Computed values

DFT-r2SCAN gives the Zr(W) defect in trigonal W-Mo compound WMo2 (P-3m1, No. 164) (1 out of 9) a density of states N(E) averaged over approximately E_F ± 0.4 eV of 0.531 states/eV per atom. DFT-PBEsol predicts that the Co(Cu) defect in trigonal Pt-Cu-Al compound PtCuAl3 (P3m1, No. 156) (1 out of 6) has a density of states N(E) averaged over approximately E_F ± 0.4 eV of 0.207 states/eV per atom. GFN1-xTB (tight binding) gives tetragonal Ge5C (I-4m2, No. 119) a density of states N(E) averaged over approximately E_F ± 0.4 eV of 0.091 states/eV per atom. DFT-PBE gives a sheet of HfZrSn2S4Se4 a density of states N(E) averaged over approximately E_F ± 0.4 eV of 0.141 states/eV per atom and an enthalpy of mixing from the two-dimensional end members HfSnS2Se2 and ZrSnS2Se2 of the same structure type of 0.029 meV per atom. DFT-r2SCAN predicts that alpha′-Ag3In (Pm-3m, No. 221) (remark: doubtful) has a density of states N(E) averaged over approximately E_F ± 0.4 eV of 0.311 states/eV per atom. WC predicts that δ-WN has a density of states N(E) averaged over approximately E_F ± 0.4 eV of 0.508 states/eV per atom. DFT-r2SCAN predicts that a neutral Si vacancy (next to 4 Co) in Co2NiSi6 (I4/mmm) (45-atom cell) has a density of states N(E) averaged over approximately E_F ± 0.4 eV of 0.245 states/eV per atom. DFT-PBEsol predicts that the neutral Ti(In) defect in hexagonal titanium indium aluminum carbide Ti4InAlC2 (P-6m2, No. 187) ((0001)-oriented, in-plane biaxial strain of -1.5%, supercell size 32 atoms) has a density of states N(E) averaged over approximately E_F ± 0.4 eV of 0.554 states/eV per atom. DFT-PBE predicts that monoclinic Li-Al compound Li9Al4 (C2/m, No. 12) has a density of states N(E) averaged over approximately E_F ± 0.4 eV of 0.261 states/eV per atom. DFT-PBE predicts that monoclinic Pd-Pt-Ni compound Pd2PtNi12 (C2/m, No. 12) has a density of states N(E) averaged over approximately E_F ± 0.4 eV of 1.525 states/eV per atom, a spin polarisation near the Fermi level of -65.67 %, a maximum atom-resolved spin moment of 0.750 μB and an excess enthalpy over a mechanical mixture of R-3m PdNi4 and R-3m PtNi4 of -1.511 meV per atom. DFT-r2SCAN predicts that the neutral Zr(Ta) defect in rhombohedral zirconium tantalum carbide ZrTaC2 (R-3m, No. 166) (supercell of 28 atoms) has a density of states N(E) averaged over approximately E_F ± 0.4 eV of 0.253 states/eV per atom. DFT-r2SCAN predicts that the neutral v(Ti) defect in orthorhombic zirconium titanium nitride ZrTiN (Pmn21, No. 31) (supercell of 24 atoms) has a density of states N(E) averaged over approximately E_F ± 0.4 eV of 0.573 states/eV per atom. DFT-PBEsol predicts that the Sn(Al) defect in trigonal Ni-Al compound NiAl2 (P-3m1, No. 164) (1 out of 18) has a density of states N(E) averaged over approximately E_F ± 0.4 eV of 0.443 states/eV per atom. DFT-r2SCAN predicts that the Al(In) defect in cubic Lu-Au-In compound LuAu2In (Fm-3m, No. 225) (25% Al-doped) has a density of states N(E) averaged over approximately E_F ± 0.4 eV of 0.343 states/eV per atom. DFT-PBE predicts that cubic Li-Ca-Tl compound LiCa2Tl (Fm-3m, No. 225) has a density of states N(E) averaged over approximately E_F ± 0.4 eV of 0.523 states/eV per atom. DFT-PBEsol gives monoclinic Ta2MoReS4Te4 (Pm, No. 6) (remark: doubtful) a density of states N(E) averaged over approximately E_F ± 0.4 eV of 0.273 states/eV per atom. DFT-PBEsol predicts that the neutral v(O) defect (next to 1 Nb and 1 Ti) in tetragonal barium titanium niobium oxide Ba2TiNbO6 (P4/mmm, No. 123) (supercell of 30 atoms) has a density of states N(E) averaged over approximately E_F ± 0.4 eV of 0.308 states/eV per atom. DFT-PBE predicts that rhombohedral Ti-Mo-Al compound TiMo3Al3 (R3, No. 146) has a density of states N(E) averaged over approximately E_F ± 0.4 eV of 0.798 states/eV per atom. DFT (LDA) gives the neutral v(Ti) defect (site 3 of 4) in orthorhombic zirconium titanium nitride ZrTi7N4 (Amm2, No. 38) (supercell of 24 atoms) a density of states N(E) averaged over approximately E_F ± 0.4 eV of 0.661 states/eV per atom. rev-vdW-DF2 gives monoclinic Si3CGe2 (Cm, No. 8) a density of states N(E) averaged over approximately E_F ± 0.4 eV of 0.080 states/eV per atom. DFT-PBE predicts that B substituting for Ge (next to 4 Ge) in SnGe2 (P3m1) (1 in 16) has a density of states N(E) averaged over approximately E_F ± 0.4 eV of 0.130 states/eV per atom. TPSS predicts that the neutral C(i) defect in fluorite-type LuH2 (supercell of 24 atoms) has a density of states N(E) averaged over approximately E_F ± 0.4 eV of 0.127 states/eV per atom. optB86b-vdW+U predicts that rhombohedral ScTiBiAlO6 (R3, No. 146) has a density of states N(E) averaged over approximately E_F ± 0.4 eV of 0.157 states/eV per atom, a spin polarisation near the Fermi level of 27.71 % and a maximum atom-resolved spin moment of 0.475 μB. DFT-PBEsol gives TiAl2GaO6 (R3) (remark: doubtful) a density of states N(E) averaged over approximately E_F ± 0.4 eV of 0.343 states/eV per atom and a spin polarisation near the Fermi level of 97.27 %. DFT (LDA) predicts that the Al(Si) defect (site 1 of 4) in monoclinic cobalt platinum nickel silicide Co2PtNiSi4 (Pm, No. 6) (25% Al-doped) has a density of states N(E) averaged over approximately E_F ± 0.4 eV of 0.419 states/eV per atom. DFT-r2SCAN gives La substituting for Y in YBr (P-3m1) (12.5% La) (remark: doubtful: the cells may differ in a second way, such as a distortion that only some of them made, so their differences needn't come from the stated change) a density of states N(E) averaged over approximately E_F ± 0.4 eV of 0.798 states/eV per atom. DFT (LDA) predicts that a neutral C interstitial in tetragonal WSi2 (I4/mmm) (27-atom cell) has a density of states N(E) averaged over approximately E_F ± 0.4 eV of 0.161 states/eV per atom. rSCAN gives the Ta(Hf) defect in C15 HfZn2 (25% Ta-doped) a density of states N(E) averaged over approximately E_F ± 0.4 eV of 0.828 states/eV per atom. DFT-PBEsol gives the Se(N) defect in cubic Ga4P3N (P-43m, No. 215) (1 out of 4) a density of states N(E) averaged over approximately E_F ± 0.4 eV of 0.084 states/eV per atom. DFT-PBE predicts that the Bi(Hf) defect in trigonal Hf2CN (P-3m1, No. 164) (1 out of 18) has a density of states N(E) averaged over approximately E_F ± 0.4 eV of 0.288 states/eV per atom. DFT-PBEsol gives the neutral v(Hf) defect (next to 6 N) in cubic Hf4CN3 (Pm-3m, No. 221) (supercell of 32 atoms) a density of states N(E) averaged over approximately E_F ± 0.4 eV of 0.215 states/eV per atom. PBE+rVV10L predicts that PdNi3 (P4/mmm) has a density of states N(E) averaged over approximately E_F ± 0.4 eV of 1.554 states/eV per atom and a maximum atom-resolved spin moment of 0.726 μB.